Q: What does HSE06 on r²SCAN geometries give for an In atom (bonded to 5 O; 3.70 Å from the defect) at interstitial H (charge +1; as a hydroxyl; nearest metals Zn at 2.3 Å, Zn at 2.6 Å, Zn at 2.7 Å, In at 2.8 Å and In at 2.8 Å) in amorphous In-Ga-Zn oxide (In:Ga:Zn = 4:2:3) (remark: such values missed their lab check, which had only other elements; a learned potential made the glass)?
A: The quadrupole coupling C_Q of ¹¹⁵In is 132 MHz.

Task: estimate the LAK result for Pt3Tl2 (P63/mmc) (r2SCAN structure).
Answer: mean Fermi velocity 5.90 ×10⁵ m/s

Task: estimate the PBEsol + Boltzmann transport with a constant relaxation time result for L12 Pt3Ag (Pm-3m) (r2SCAN structure) (remark: the same calculation in r2SCAN missed its lab check on Hall coefficients for a constant mean free path).
Answer: ordinary weak-field Hall coefficient at 295 K (negative if electron-like) -1.33 ×10⁻¹⁰ m³/C

Task: estimate the rev-vdW-DF2 result for the decomposition step of surface-bound cyclic C(CH)CHCHCHCH to cyclic C(C)CHCHCHCH plus adsorbed H on Ir(111).
Answer: C-H distance in the transition state (breaking bond) 1.49 Å, magnitude of the transition state's imaginary frequency (rigid slab) 860 cm-1, net Bader charge on the adsorbate in the transition state -0.39 e and zero-point correction to the forward barrier -0.15 eV